Computed values

Boltzmann equation in r2SCAN+U run on Fe2WO6 in P4_2/mnm, temperature: 300 (remark: without scattering by spins) finished: average κ_lat (r2SCAN+U, 300 K) = 7.37 W/(m·K), κ_lat along the lowest-conductivity axis (T = 300 K, BTE, r²SCAN+U) = 6.81 W/(m·K), lattice thermal conductivity anisotropy κ_max/κ_min at room temperature (r2SCAN+U, BTE) = 1.12
Boltzmann equation in r2SCAN+U run on Ni2TiO4 in Fd-3m, temperature: 300 (remark: without scattering by spins) finished: average κ_lat (r2SCAN+U, 300 K) = 24.31 W/(m·K), κ_lat along the lowest-conductivity axis (T = 300 K, BTE, r²SCAN+U) = 24.31 W/(m·K), lattice thermal conductivity anisotropy κ_max/κ_min at room temperature (r2SCAN+U, BTE) = 1.00